First-principles data

r²SCAN run on SnAl3Dy2La10 (Pm) finished: logarithmic average phonon frequency ω_log in r2SCAN = 5.7 meV, defect-free London length λL with the r2SCAN functional = 147 nm, clean-limit coherence length = 12 nm, r2SCAN superconducting gap anisotropy on the Fermi surface = 31 %, λep⟨(ħω)²⟩ with the r²SCAN functional = 105 meV²
r²SCAN run on Ir2Rh3Sr2B4 (Fmmm) finished: logarithmic average phonon frequency ω_log in r2SCAN = 25.4 meV, defect-free London length λL with the r2SCAN functional = 81 nm, coherence length ξ of the defect-free superconductor calculated with the r2SCAN functional = 25 nm, r2SCAN superconducting gap anisotropy on the Fermi surface = 91 %, λep⟨(ħω)²⟩ with the r²SCAN functional = 1083 meV²
r²SCAN run on Pb4AsSe3 (R-3m) finished: logarithmic average phonon frequency ω_log in r2SCAN = 7.8 meV, defect-free London length λL with the r2SCAN functional = 95 nm, coherence length ξ of the defect-free superconductor calculated with the r2SCAN functional = 59 nm, r2SCAN superconducting gap anisotropy on the Fermi surface = 43 %, λep⟨(ħω)²⟩ with the r²SCAN functional = 87 meV²
r²SCAN run on Al2ZnLi (P4/mmm) finished: logarithmic average phonon frequency ω_log in r2SCAN = 21.5 meV, defect-free London length λL with the r2SCAN functional = 27 nm, coherence length ξ of the defect-free superconductor calculated with the r2SCAN functional = 2822 nm, λep⟨(ħω)²⟩ with the r²SCAN functional = 283 meV²
r²SCAN run on iridium ditelluride (IrTe2) (P-3m1) finished: logarithmic average phonon frequency ω_log in r2SCAN = 9.2 meV, defect-free London length λL with the r2SCAN functional = 58 nm, coherence length ξ of the defect-free superconductor calculated with the r2SCAN functional = 77 nm, r2SCAN superconducting gap anisotropy on the Fermi surface = 31 %, λep⟨(ħω)²⟩ with the r²SCAN functional = 137 meV²
r²SCAN run on ScYS2 (Fd-3m) finished: logarithmic average phonon frequency ω_log in r2SCAN = 15.5 meV, defect-free London length λL with the r2SCAN functional = 44 nm, coherence length ξ of the defect-free superconductor calculated with the r2SCAN functional = 100 nm, r2SCAN superconducting gap anisotropy on the Fermi surface = 60 %, λep⟨(ħω)²⟩ with the r²SCAN functional = 264 meV²